formula, symmetry, system, theory, N(E) within ~0.2 eV of E_F [states/eV per atom], spin polarization around the Fermi energy [%], largest atomic spin magnetic moment [Bohr magnetons]
Pt7Ni4, P-1, "(100) surface, 4.5 Å film", DFT-PBEsol, 1.877, -38.43, 0.797